Calculated properties

formula, symmetry, theory, remark, result
La6YIn5, Cmmm, r2SCAN meta-GGA, -, saturation magnetization 0.049 T; P(EF) -2 %
SrCa2Zn6, P6/mmm, r2SCAN meta-GGA, -, electric field gradient Vzz at Sr -3.07 ×10²¹ V/m²; η of the EFG at Sr 0.00; magnitude of the Sr quadrupole coupling constant 22.6 MHz; highest ν_NQR(Sr) 3.77 MHz; electric field gradient Vzz at Ca -0.79 ×10²¹ V/m²; η of the EFG at Ca 0.00
Zn3Ga5, R-3m, r2SCAN meta-GGA, "metallic, and in good metals electrons carry most of the heat", "B/G 2.68; vl 3.87 km s⁻¹; shear wave velocity 1.93 km s⁻¹; average acoustic velocity 2.17 km s⁻¹; characteristic Debye temperature Θ 253 K; κL,min 0.66 W m-1 K-1"
GaNpO, Pmmn, r2SCAN meta-GGA, -, calculated bandgap energy 0.00 eV
HfCoB4, Cmmm, r2SCAN meta-GGA, -, maximum spin moment within an atomic sphere 0.43 μ_B
FeVMoO7, P-1, r²SCAN+U, -, electron density-of-states effective mass 9.9 m₀; CB effective density of states at 300 K 7.8e+20 cm⁻³; energy offset of the next same-spin conduction band 0.00 eV; effective hole mass 13 m₀; density-of-states mass md* for holes 13 m₀; valence band effective density of states Nv at 300 K 1.1e+21 cm⁻³
Cu3Ni3Se8, R-3m, r2SCAN meta-GGA, -, saturation magnetization 0.076 T; P(EF) 39 %
Ba2Bi3, P4/mbm, r²SCAN+rVV10, -, unscreened plasma energy of the conduction electrons 3.23 eV; smallest eigenvalue of the unscreened plasma frequency tensor 2.63 eV; lowest volume plasmon energy Ep 10.23 eV; plasmonic quality factor −ε1/ε2 at 633 nm 0.06; αs (opaque sample) 51 %; visible light transmission (VLT) through a 10 nm film 38 %
Y5Te7, C2/m, r²SCAN+rVV10, -, formation enthalpy -1.65 eV per atom
SrAuIn2, Cmcm, r2SCAN meta-GGA, -, modulus of rigidity 27.9 GPa; Young's modulus E 71.1 GPa; Poisson coefficient 0.27; ρ_calc 8.37 g/cm3; bulk modulus under hydrostatic loading 50.3 GPa; AU 0.75
C4H12N2O13Si6, C2/c, r²SCAN+rVV10, -, electron effective mass perpendicular to the bc plane 0.61 m₀; effective electron mass in the b direction 0.66 m₀; electron m* (∥ c) 0.76 m₀
EuIrGe3, I4mm, r2SCAN meta-GGA, -, density of states at the Fermi energy including spin-orbit interaction 0.58 per eV per atom